Calculated properties

With r²SCAN, we obtain for Zr2PdGa3 in Cm an average volume of zirconium atoms by Bader partitioning of 15.5 Å³, an average volume of palladium atoms by Bader partitioning of 20.6 Å³ and an average volume of gallium atoms by Bader partitioning of 17.8 Å³.
Calculations on MnFe in C2/m with r²SCAN yield an average volume of manganese atoms by Bader partitioning of 12.7 Å³ and an average volume of iron atoms by Bader partitioning of 13.5 Å³.